First-principles data

We ran DFT (PBEsol) on TaNb3P4 (space group Cm) and found that its volume is 15.5 A^3/atom.
We ran r2SCAN-L on TaW2 intermetallic (space group Fd-3m, No. 227) and found that its volume is 17.5 A^3/atom.